Calculations on SnRbAs in R3m, No. 160 with MACE-MPA-0 (machine-learned potential) yield a volume of 34 Å³ per atom.